V$_{4}$S$_{3}$Cl$_{2}$ (R3m) / r2SCAN / heat of formation: -1.4 eV atom⁻¹
TmPt$_{2}$Cd (Fm$\bar{3}$m) / PBE / heat of formation: -0.9 eV atom⁻¹
Cs2SrV4O12 (P4/mmm) / r2SCAN / heat of formation: -2.7 eV atom⁻¹
ZrMnGe (P-62m) / PBE / heat of formation: -0.6 eV atom⁻¹
KCu3Te2 (C2/m) / r2SCAN / heat of formation: -0.4 eV atom⁻¹
KPdF$_{3}$ (Pm$\bar{3}$m) / HSE06 / heat of formation: -2.0 eV atom⁻¹
Ni$_{4}$CuAl$_{3}$ (R$\bar{3}$m) / r2SCAN / heat of formation: -0.5 eV atom⁻¹
Ta$_{2}$CrB$_{2}$ (P4/mbm) / r2SCAN / heat of formation: -0.7 eV atom⁻¹
YMnRu (Imma) / r2SCAN / heat of formation: -0.3 eV atom⁻¹
BaSrTh$_{2}$O$_{6}$ (P2$_{1}$/m) / r2SCAN / heat of formation: -3.6 eV atom⁻¹
Bi$_{3}$O$_{3}$SCl (P4/nmm) / r2SCAN+rVV10 / heat of formation: -1.3 eV atom⁻¹
NaEuPO$_{4}$ (I$\bar{4}$) / r2SCAN / heat of formation: -2.7 eV atom⁻¹
Gd$_{2}$ZnSi$_{2}$H (P4/mbm) / r2SCAN / heat of formation: -0.6 eV atom⁻¹
Sr$_{2}$Ni$_{3}$Ge$_{2}$ (R$\bar{3}$m) / r2SCAN / heat of formation: -0.2 eV atom⁻¹
NbNiAl (Cmcm) / PBE / heat of formation: -0.5 eV atom⁻¹
Tl$_{2}$Cd$_{3}$Te$_{4}$ (P$\bar{4}$m2) / r2SCAN+rVV10 / heat of formation: -0.4 eV atom⁻¹
La$_{13}$Rh$_{4}$Sb$_{9}$Te$_{4}$ (R3) / r2SCAN / heat of formation: -1.5 eV atom⁻¹
Rb$_{3}$Lu(PO$_{4}$)$_{2}$ (P$\bar{3}$m1) / r2SCAN / heat of formation: -2.8 eV atom⁻¹
Mg$_{2}$CdAs$_{2}$ (P3m1) / HSE06 / heat of formation: -0.5 eV atom⁻¹
Cs$_{2}$PbNiF$_{6}$ (Fm$\bar{3}$m) / r2SCAN+U / heat of formation: -2.7 eV atom⁻¹
BaNi$_{2}$O$_{4}$ (P6$_{3}$22) / r2SCAN+U / heat of formation: -1.5 eV atom⁻¹
Fe$_{2}$RuO$_{3}$Cl$_{4}$ (Immm) / r2SCAN+U+rVV10 / heat of formation: -1.2 eV atom⁻¹
CsAg$_{2}$F$_{6}$ (Aea2) / r2SCAN / heat of formation: -1.7 eV atom⁻¹
Ba3ZnTa2O9 (P-3m1) / r2SCAN / heat of formation: -3.1 eV atom⁻¹
Mo$_{5}$Si$_{2}$P (I4/mcm) / PBE / heat of formation: -0.4 eV atom⁻¹
CrMoO$_{3}$ (R$\bar{3}$) / r2SCANh / heat of formation: -2.2 eV atom⁻¹
MgRu$_{2}$Ge (Fm$\bar{3}$m) / r2SCAN / heat of formation: -0.2 eV atom⁻¹
RuVAsO$_{6}$ (P4$_{2}$nm) / r2SCAN / heat of formation: -1.7 eV atom⁻¹
PbAl$_{2}$O$_{4}$ (Cm) / PBE / heat of formation: -2.4 eV atom⁻¹
Sc$_{3}$V$_{2}$Si$_{4}$ (P2$_{1}$/c) / PBE / heat of formation: -0.7 eV atom⁻¹
PrPd7B (P4/nmm) / r2SCAN+rVV10 / heat of formation: -0.5 eV atom⁻¹
Fe$_{7}$Rh (Im$\bar{3}$m) / r2SCAN / heat of formation: -0.1 eV atom⁻¹